Computed values

Formula	Space group	Functional	Volume [Å³/atom]
Ag₃MnSc₃S₈	R3̄m	r2SCAN meta-GGA	20.1
Gd₃Mg₃TlIn₂	P6̄2m	r2SCAN meta-GGA	25.9
TiRh₅Zn₂	I4/mmm	r2SCAN meta-GGA	13.7
LuAgW₂O₈	C2/m	r2SCAN meta-GGA	12.4
Sr₃In₄Ge₂	C2/m	r2SCAN meta-GGA	28.5
NaRhTeO₆	P3̄1c	r2SCAN meta-GGA	13.0
Ta₃CuAl₂C	Fd3̄m	r2SCAN meta-GGA	14.1
Ba₂CeBe₂P₄	C2/m	r2SCAN meta-GGA	23.1